Computed values

gas-phase reaction RuCp(SiH3)(CO)2 → RuCp(SiH3)(CO) + CO | CCSD(T)//PBE0-D3(BJ) | bond dissociation enthalpy at 298 K: 178.9 kJ/mol
gas-phase reaction SiMe3(O2CH) → SiMe3 + O2CH | r2SCAN-D4//PBE0-D3(BJ) (remark: not checked against measurements) | bond dissociation enthalpy at 298 K: 468.4 kJ/mol
gas-phase reaction SnMe3(dmae) → SnMe3 + dmae, dmae: 2-dimethylaminoethoxo | CCSD(T)//PBE0-D3(BJ) (remark: not checked against measurements) | bond dissociation enthalpy at 298 K: 367.4 kJ/mol
gas-phase reaction TiCl3(acac) → TiCl3 + acac, acac: acetylacetonato | CCSD(T)//PBE0-D3(BJ) (remark: not checked against measurements) | bond dissociation enthalpy at 298 K: 379.2 kJ/mol
the gas-phase reaction S(OtBu)2 → S(OtBu) + OtBu | PBE0-D3(BJ) (remark: not checked against measurements) | bond dissociation enthalpy at 298 K: 255.7 kJ/mol | reaction entropy at 298 K and 1 bar: 202 J/(mol K)
gas-phase reaction Nb(NtBu)(OiPr)3 → Nb(NtBu)(OiPr)2 + OiPr | ωB97M(2)//PBE0-D3(BJ) (remark: not checked against measurements) | bond dissociation enthalpy at 298 K: 457.6 kJ/mol
gas-phase reaction GeMe3(OAc) → GeMe3 + OAc | ωB97M(2)//PBE0-D3(BJ) (remark: not checked against measurements) | bond dissociation enthalpy at 298 K: 439.4 kJ/mol
gas-phase reaction WF4 → WF3 + F | r2SCAN-D4//PBE0-D3(BJ) | bond dissociation enthalpy at 298 K: 524.8 kJ/mol
gas-phase reaction IrI → Ir + I | ωB97M(2)//PBE0-D3(BJ) (remark: not checked against measurements; spin-orbit coupling is treated only roughly) | bond dissociation enthalpy at 298 K: 258.8 kJ/mol
gas-phase reaction YF3 → YF2 + F | CCSD(T)//PBE0-D3(BJ) (remark: not checked against measurements) | bond dissociation enthalpy at 298 K: 644.9 kJ/mol
the gas-phase reaction Ca(C5Me5)2 → Ca(C5Me5) + C5Me5 | ωB97M(2)//PBE0-D3(BJ) (remark: not checked against measurements) | bond dissociation enthalpy at 298 K: 340.8 kJ/mol
the gas-phase reaction Sc(iBu)3 → Sc(iBu)2 + iBu | CCSD(T)//PBE0-D3(BJ) (remark: not checked against measurements) | bond dissociation enthalpy at 298 K: 313.7 kJ/mol
the gas-phase reaction VOCl3 → VOCl2 + Cl | PBE0-D3(BJ) | bond dissociation enthalpy at 298 K: 313.5 kJ/mol | reaction entropy at 298 K and 1 bar: 150 J/(mol K)
gas-phase reaction La(dmae)3 → La(dmae)2 + dmae, dmae: 2-dimethylaminoethoxo | ωB97M-V//PBE0-D3(BJ) (remark: not checked against measurements; the functionals disagree widely) | bond dissociation enthalpy at 298 K: 529.8 kJ/mol | Gibbs energy of reaction at 298 K and 1 bar: 468 kJ/mol | Gibbs energy of reaction at 500 K and 1 bar: 422 kJ/mol | Gibbs energy of reaction at 700 K and 1 bar: 378 kJ/mol
gas-phase reaction SiF3(NH2) → SiF3 + NH2 | ωB97M-V//PBE0-D3(BJ) (remark: not checked against measurements) | bond dissociation enthalpy at 298 K: 503.7 kJ/mol | Gibbs energy of reaction at 298 K and 1 bar: 458 kJ/mol | Gibbs energy of reaction at 500 K and 1 bar: 427 kJ/mol | Gibbs energy of reaction at 700 K and 1 bar: 396 kJ/mol
gas-phase reaction YCl3(thf) → YCl3 + THF, thf: tetrahydrofuran | PBE0-D3(BJ) (remark: not checked against measurements) | bond dissociation enthalpy at 298 K: 146.4 kJ/mol | reaction entropy at 298 K and 1 bar: 145 J/(mol K)
the gas-phase reaction BFCl2 → BCl2 + F | PBE0-D3(BJ) (remark: not checked against measurements) | bond dissociation enthalpy at 298 K: 670.8 kJ/mol | reaction entropy at 298 K and 1 bar: 142 J/(mol K)
the gas-phase reaction ZrCp2Cl2 → ZrCpCl2 + Cp | ωB97M(2)//PBE0-D3(BJ) (remark: not checked against measurements) | bond dissociation enthalpy at 298 K: 384.2 kJ/mol
the gas-phase reaction TiF4(SMe2) → TiF4 + Me2S | ωB97M(2)//PBE0-D3(BJ) (remark: not checked against measurements) | bond dissociation enthalpy at 298 K: 51.8 kJ/mol
gas-phase reaction VCl3(SH) → VCl3 + SH | ωB97M(2)//PBE0-D3(BJ) (remark: not checked against measurements) | bond dissociation enthalpy at 298 K: 248.9 kJ/mol
gas-phase reaction MoO2 → MoO + O | ωB97M-V//PBE0-D3(BJ) in PySCF (remark: not checked against measurements) | bond dissociation enthalpy at 298 K: 613.8 kJ/mol
the gas-phase reaction Sn(hmds)2 → Sn(hmds) + hmds, hmds: bis(trimethylsilyl)amido | PBE0-D3(BJ) (remark: not checked against measurements) | bond dissociation enthalpy at 298 K: 317.5 kJ/mol | reaction entropy at 298 K and 1 bar: 245 J/(mol K)
gas-phase reaction ZnH(CF3) → ZnH + CF3 | ωB97M(2)//PBE0-D3(BJ) (remark: the same calculation in ωB97M-V missed its lab check) | bond dissociation enthalpy at 298 K: 312.1 kJ/mol
gas-phase reaction SeMeI → SeMe + I | r2SCAN-D4//PBE0-D3(BJ) (remark: spin-orbit coupling is treated only roughly) | bond dissociation enthalpy at 298 K: 172.1 kJ/mol